Computed values

- cubic Ge (Fd-3m, cubic), N interstitial at the Lomer dislocation, Burgers vector 1/2⟨110⟩, line along ⟨110⟩, glide plane (001), core structure: 5/7 ring, one defect per 16.1 Å of line: r2SCAN meta-GGA (remark: the crystal between the cell's cores is strongly sheared) distance between nitrogen and its closest atom in the bulk, charge +1 1.81 angstrom, Lowdin charge of N, bulk defect in charge state +1 -0.83 e